First-principles data

With HISS, we obtain for an O vacancy near the interface of amorphous SiO2 on monolayer MoS2 (3.2 Å into the amorphous SiO2 from interface 1, total charge 0, reaction: Si-Si + H2O → Si-OH + H-Si) (remark: one path at one site in one model; an end point may not be fully relaxed; may include a change elsewhere in the stack; not checked against measurements) an ETS relative to neutral site + H₂O(g) of 0.96 eV and a final-state energy, EFS, with the bare neutral site and H₂O in the gas phase as the energy zero of -1.68 eV.